Computed values

According to DFT (PBE), the (010) surface of Ga6PAs5 [Cm] (18.2 Å film) has a surface energy per unit area of 0.58 J m-2.
At the CHGNet 0.3.0 (machine-learned potential) level, Co3 Fe1(110) surface [P4/mmm] (3.5 Å thin film) shows a surface energy per unit area of 1.60 J m-2.
At the DFT (PBEsol) level, Co1 Ge1 Ni1 Si1(010) surface [Pmn2₁] (10.5 Å thin film) shows a surface energy per unit area of 2.41 J m-2.
At the DFT (PBEsol) level, Fe1 Li1 P1(100) surface [P4/nmm] (9.1 Å thin film) (remark: doubtful) shows a surface energy per unit area of 1.85 J m-2.
According to BLYP, zircon lutetium vanadate(110) surface (10.0 Å thin film) (remark: doubtful: it includes the strain energy of another functional's geometry) has a surface energy per unit area of 0.67 J m-2.
According to DFT (PBE), rutile germanium(IV) oxide(100) surface [P4₂/mnm] (15.6 Å thin film) has a surface energy per unit area of 0.80 J m-2.
At the SevenNet-l3i5 (machine-learned potential) level, hexagonal tantalum disilicide(0001) surface (8.8 Å thin film) shows a surface energy per unit area of 1.70 J m-2.
According to WC, Cu2 Ni1(111) surface [Fm3̄m] (6.3 Å thin film) (remark: doubtful: it includes the strain energy of another functional's geometry) has a surface energy per unit area of 0.96 J m-2.
At the DFT (PBE) level, Fe2 Ru1(001) surface [Fmmm] (12.4 Å thin film) shows a surface energy per unit area of 2.50 J m-2.
According to PET-OMat-S (machine-learned potential), the (110) surface of B2 MgLi [Pm-3m] (9.7 Å film) has a surface energy per unit area of 0.61 J m-2.
At the DFT-LDA level, the (001) face of diiron arsenide (Fe₂As) [P4/nmm] (11.5 Å thin film) (remark: doubtful: it includes the strain energy of another functional's geometry) shows a surface energy per unit area of 1.52 J m-2.
At the DFT (PBE) level, Al2 Ce2 Ge1 Si1(010) surface [Imm2] (4.2 Å thin film) shows a surface energy per unit area of 1.15 J m-2.
According to WC, the (101̄0) face of gallium mononitride (GaN) (8.3 Å thin film) has a surface energy per unit area of 1.81 J m-2.
According to PET-OMat-S+D3(BJ) (machine-learned potential), Mg4 Se3 Te1(010) surface [Cm] (10.8 Å thin film) has a surface energy per unit area of 0.53 J m-2.
According to spline MEAM (force field), beta-wolfram(111) surface (4.0 Å thin film) has a surface energy per unit area of 3.04 J m-2. When W (Im-3m) is measured, the mean surface energy is 2.9 J/m² (crystal-vapour).
According to optB88-vdW, tetragonal lanthanum carbide(110) surface [I4/mmm] (13.8 Å thin film) (remark: doubtful: it includes the strain energy of another functional's geometry) has a surface energy per unit area of 0.86 J m-2.